DFT results

| formula | theory | remark | energy of formation [eV per atom] |
|---|---|---|---|
| amorphous 63SiO$_{2}$–28.1La$_{2}$O$_{3}$–8.9Ta$_{2}$O$_{5}$ (mol%) | r²SCAN | a learned potential made the glass | -3.290 |
| a-Si$_{0.59}$Al$_{0.41}$O$_{0.897}$N$_{0.598}$ | r²SCAN | a learned potential made the glass | -2.167 |